{"compound": "D022 TaNi3", "method": "PBEsol+SOC", "highest phonon energy [meV]": 34}
{"compound": "monoclinic hafnium triselenide", "space_group": "P21/m, No. 11", "system": "positive charge carriers (holes)", "method": "PBEsol on HSE06 bands+SOC", "highest phonon energy [meV]": 38}
{"compound": "YRhGa", "space_group": "Pnma", "method": "DFT-r2SCAN", "highest phonon energy [meV]": 26}
{"compound": "cubic SrPtGe", "space_group": "P213, No. 198", "method": "DFT-r2SCAN", "highest phonon energy [meV]": 31}
{"compound": "tetragonal TaSiAs", "space_group": "P4/nmm, No. 129", "method": "DFT-r2SCAN", "highest phonon energy [meV]": 58}
{"compound": "chalcopyrite cadmium germanium phosphide", "system": "conduction electrons", "method": "PBEsol on HSE06 bands", "highest phonon energy [meV]": 48}
{"compound": "tetragonal YSi3", "space_group": "I4/mmm, No. 139", "method": "DFT-r2SCAN", "highest phonon energy [meV]": 50}
{"compound": "chalcopyrite AgGaS2", "space_group": "I-42d", "system": "electrons", "method": "PBEsol on HSE06 bands", "highest phonon energy [meV]": 48}